## ruthenocene (RuCp2) on the adsorbate-free Al(111) surface, molecular adsorbate, areal density 0.91 nm⁻²
r2SCAN+rVV10 results
shortest nonbonded distance from C of the adsorbed species to Al of the substrate surface: 3.42 Å

## CH4 adsorbed on amorphous Al2O3 with 7.2 F per nm², coverage 0.90 per nm², intact
r2SCAN+rVV10 results
remark: one small patch, and a learned potential made the glass; the surface is metastable, as it has a lower form
shortest nonbonded distance from C of the adsorbed species to Al of the substrate surface: 2.79 Å
maximum change in C–H bond length upon adsorption: 0.006 Å